* amorphous InGaZnO₄, O atom (neighbours Ga at 1.94 Å (which has 5 O), Zn at 2.14 Å (5 O), In at 2.17 Å (5 O), In at 2.49 Å (3 O); 3.24 Å from the defect) at an O vacancy with one H 2.7 Å away (charge 0; as H on metal; the missing O was bonded to 1 In, 1 Ga and 1 Zn; the metals nearest to the vacant site are In at 2.0 Å, Zn at 2.1 Å, Zn at 2.3 Å, Zn at 3.1 Å and In at 3.2 Å): LAK on r2SCAN geometries (remark: a learned potential made the glass; the structure isn't a minimum in HSE06; it may ionize in a larger cell; this form is never the stable one in HSE06) spin-up minus spin-down s-electron count in the atomic PAW sphere 0.005 electrons, np↑ − np↓ within the atomic PAW sphere 0.035 electrons
* amorphous Ga-Zn-O with Ga:Zn = 1:2, Ga atom (neighbours O at 1.83, 1.83, 1.87 and 1.89 Å; nearest metal Ga at 2.93 Å; 4.3 Å from the defect) at an O vacancy with one H 2.9 Å away (charge 0; as H on metal; the missing O was bonded to 1 Ga and 3 Zn; the metals nearest to the vacant site are Zn at 1.7 Å, Zn at 1.9 Å, Ga at 3.4 Å, Zn at 3.4 Å and Ga at 3.6 Å): HSE06 on r2SCAN geometries (remark: a learned potential made the glass; this form is never the stable one in HSE06) spin-up minus spin-down s-electron count in the atomic PAW sphere 0.001 electrons, np↑ − np↓ within the atomic PAW sphere 0.000 electrons, nd↑ − nd↓ in the atom's PAW sphere 0.000 electrons
* amorphous Ga₂O₃, O atom (neighbours Ga at 1.83 Å (which has 3 O), Ga at 1.89 Å (3 O), Ga at 2.01 Å (6 O); 2.16 Å from the defect) at an O vacancy with one H 2.9 Å away (charge 0; as H on metal; the missing O was bonded to 3 Ga; the metals nearest to the vacant site are Ga at 1.4 Å, Ga at 1.8 Å, Ga at 2.6 Å, Ga at 3.4 Å and Ga at 3.5 Å): HSE06 on r2SCAN geometries (remark: a learned potential made the glass; this form is never the stable one in HSE06) spin-up minus spin-down s-electron count in the atomic PAW sphere 0.005 electrons, np↑ − np↓ within the atomic PAW sphere 0.065 electrons
* amorphous In-Ga-Zn oxide (In:Ga:Zn = 3:1:1), In atom (neighbours O at 2.14, 2.17, 2.24, 2.26 and 2.28 Å; H at 1.83 Å; nearest metal Ga at 3.01 Å; 1.83 Å from the defect) at an O vacancy holding one H (charge 0; as H on metal; the missing O was bonded to 3 In; nearest metals In at 2.0 Å, In at 2.1 Å, In at 2.1 Å, Ga at 3.5 Å and In at 3.8 Å): HSE06 on r2SCAN geometries (remark: a learned potential made the glass; it may ionize in a larger cell; this form is never the stable one in HSE06) spin-up minus spin-down s-electron count in the atomic PAW sphere 0.006 electrons, np↑ − np↓ within the atomic PAW sphere 0.007 electrons, nd↑ − nd↓ in the atom's PAW sphere 0.004 electrons
* amorphous In-Zn-O with In:Zn = 5:1, In atom (neighbours O at 2.02, 2.14, 2.21, 2.22, 2.37 and 2.51 Å; nearest metal In at 3.25 Å; 4.41 Å from the defect) at an O vacancy with one H 2.5 Å away (charge 0; as H on metal; the missing O was bonded to 3 In and 1 Zn; the metals nearest to the vacant site are In at 2.0 Å, In at 2.4 Å, In at 2.5 Å, In at 2.5 Å and Zn at 3.7 Å): HSE06 on r2SCAN geometries (remark: a learned potential made the glass; it may ionize in a larger cell; this form is never the stable one in HSE06) spin-up minus spin-down s-electron count in the atomic PAW sphere 0.002 electrons, np↑ − np↓ within the atomic PAW sphere 0.001 electrons, nd↑ − nd↓ in the atom's PAW sphere 0.001 electrons
* amorphous Ga-Zn oxide (Ga:Zn = 1:5), O atom (neighbours Ga at 1.79 Å (which has 4 O), Zn at 1.89 Å (3 O), Zn at 1.97 Å (4 O); 3.08 Å from the defect) at an O vacancy holding one H (charge 0; as H on metal; the missing O was bonded to 4 Zn; nearest metals Zn at 1.9 Å, Zn at 2.0 Å, Zn at 2.1 Å, Zn at 2.4 Å and Zn at 3.6 Å): HSE06 on r2SCAN geometries (remark: a learned potential made the glass; this form is never the stable one in HSE06) spin-up minus spin-down s-electron count in the atomic PAW sphere 0.005 electrons, np↑ − np↓ within the atomic PAW sphere 0.049 electrons
* amorphous Ga-Zn-O with Ga:Zn = 5:1, O atom (neighbours Ga at 1.88 Å (which has 5 O), Ga at 1.91 Å (3 O), Ga at 1.99 Å (6 O); 3.51 Å from the defect) at an O vacancy holding one H (charge 0; as H on metal; the missing O was bonded to 3 Ga; nearest metals Ga at 2.0 Å, Ga at 2.0 Å, Ga at 2.1 Å, Ga at 3.2 Å and Ga at 3.4 Å): r²SCAN (remark: a learned potential made the glass; it may ionize in a larger cell; this form is never the stable one in HSE06) spin-up minus spin-down s-electron count in the atomic PAW sphere 0.011 electrons, np↑ − np↓ within the atomic PAW sphere 0.040 electrons
* amorphous multicomponent oxide with In, Ga and Zn cations in a mole ratio of 4:2:3, O atom (neighbours In at 2.07 Å (which has 5 O), In at 2.11 Å (6 O), In at 2.11 Å (4 O); 3.25 Å from the defect) at an O vacancy holding one H (charge 0; as H on metal; the missing O was bonded to 3 In; nearest metals In at 2.0 Å, In at 2.0 Å, In at 2.3 Å, Zn at 2.8 Å and Zn at 3.0 Å): r²SCAN (remark: a learned potential made the glass; it may ionize in a larger cell; this form is never the stable one in HSE06) spin-up minus spin-down s-electron count in the atomic PAW sphere 0.007 electrons, np↑ − np↓ within the atomic PAW sphere 0.040 electrons
* amorphous In-Ga-Zn oxide (In:Ga:Zn = 3:2:1), In atom (neighbours O at 2.07, 2.08, 2.15 and 2.26 Å; nearest metal Ga at 2.93 Å; 2.93 Å from the defect) at an O vacancy holding one H (charge 0; as H on metal; the missing O was bonded to 4 In; nearest metals In at 2.1 Å, In at 2.1 Å, In at 2.1 Å, In at 2.6 Å and In at 2.9 Å): r²SCAN (remark: a learned potential made the glass; it may ionize in a larger cell; this form is never the stable one in HSE06) spin-up minus spin-down s-electron count in the atomic PAW sphere 0.062 electrons, np↑ − np↓ within the atomic PAW sphere 0.067 electrons, nd↑ − nd↓ in the atom's PAW sphere 0.013 electrons
* amorphous In-Zn oxide (In:Zn = 1:5), In atom (neighbours O at 2.03, 2.10, 2.12 and 2.20 Å; nearest metal Zn at 2.86 Å; 1.77 Å from the defect) with the most spin in its sphere at an O vacancy with one H 3.3 Å away (charge 0; as H on metal; the missing O was bonded to 4 Zn; the metals nearest to the vacant site are In at 1.8 Å, Zn at 2.0 Å, Zn at 2.1 Å, In at 2.5 Å and Zn at 3.4 Å): r²SCAN (remark: a learned potential made the glass; it may ionize in a larger cell; this form is never the stable one in HSE06) spin-up minus spin-down s-electron count in the atomic PAW sphere 0.034 electrons, np↑ − np↓ within the atomic PAW sphere 0.054 electrons, nd↑ − nd↓ in the atom's PAW sphere 0.014 electrons
* amorphous In-Ga-O with In:Ga = 1:2, H atom (neighbours Ga at 1.70 Å (which has 4 O), In at 1.83 Å (4 O); nearest O at 2.25 and 2.50 Å) at an O vacancy with one H 2.4 Å away (charge 0; as H on metal; the missing O was bonded to 2 In and 1 Ga; the metals nearest to the vacant site are Ga at 1.7 Å, In at 2.0 Å, In at 2.6 Å, In at 3.1 Å and Ga at 3.5 Å): LAK on r2SCAN geometries (remark: a learned potential made the glass; this form is never the stable one in HSE06) spin-up minus spin-down s-electron count in the atomic PAW sphere 0.006 electrons
* amorphous multicomponent oxide with In, Ga and Zn cations in a mole ratio of 2:3:1, In atom (neighbours O at 2.13, 2.14, 2.17, 2.25 and 2.30 Å; H at 1.94 Å; nearest metal In at 3.16 Å; 1.94 Å from the defect) at an O vacancy holding one H (charge 0; as H on metal; the missing O was bonded to 3 In; nearest metals In at 2.0 Å, In at 2.1 Å, Ga at 2.4 Å, In at 2.6 Å and Ga at 3.1 Å): HSE06 on r2SCAN geometries (remark: a learned potential made the glass; it may ionize in a larger cell; this form is never the stable one in HSE06) spin-up minus spin-down s-electron count in the atomic PAW sphere 0.010 electrons, np↑ − np↓ within the atomic PAW sphere 0.009 electrons, nd↑ − nd↓ in the atom's PAW sphere 0.003 electrons
* amorphous Ga-Zn-O with Ga:Zn = 2:1, O atom (neighbours Ga at 1.83 Å (which has 4 O), Ga at 1.83 Å (3 O), Zn at 1.99 Å (4 O); 3.3 Å from the defect) at an O vacancy (charge +1; the missing O was bonded to 2 Ga and 1 Zn; nearest metals Ga at 1.8 Å, Zn at 1.9 Å, Ga at 2.2 Å, Ga at 2.7 Å and Zn at 3.3 Å): LAK on r2SCAN geometries (remark: a learned potential made the glass; this form is never the stable one in HSE06) spin-up minus spin-down s-electron count in the atomic PAW sphere 0.006 electrons, np↑ − np↓ within the atomic PAW sphere 0.057 electrons
* amorphous multicomponent oxide with In, Ga and Zn cations in a mole ratio of 1:1:2, H atom (neighbours In at 1.80 Å (which has 5 O); nearest O at 2.41 and 2.67 Å) at an O vacancy with one H 4.0 Å away (charge 0; as H on metal; the missing O was bonded to 2 In and 2 Zn; the metals nearest to the vacant site are Ga at 1.8 Å, In at 2.0 Å, Zn at 2.1 Å, Zn at 2.8 Å and Zn at 3.3 Å): LAK on r2SCAN geometries (remark: a learned potential made the glass; this form is never the stable one in HSE06) spin-up minus spin-down s-electron count in the atomic PAW sphere 0.003 electrons